First-principles data

We ran DFT (LDA) on CsGaS2-mC16 (-2.4% (001) biaxial strain) and found that its calculated smallest direct gap is 2.794 eV.

We ran DFT (PBEsol) on a sheet of AgBiCl4 (uniaxial strain of +1% parallel to the shortest primitive vector) and found that its calculated smallest direct gap is 1.581 eV.